Calculations on an extra Mo atom in amorphous CaMgSi2O6 (charge 0, mean over cells) with PBEsol on r2SCAN geometries (remark: not checked against measurements; a learned potential made the glass) yield an activation barrier for moving 10 Å from the ground-state site of 3.33 eV.
With PBEsol on r2SCAN geometries, we obtain for an extra Mo atom in amorphous Ge2As3Se5 (charge +1, mean over cells) (remark: not checked against measurements; a learned potential made the glass; an electronic state is unsure; the guest binds to a flaw of the glass in some cells) an activation barrier for moving 10 Å from the ground-state site of 1.67 eV.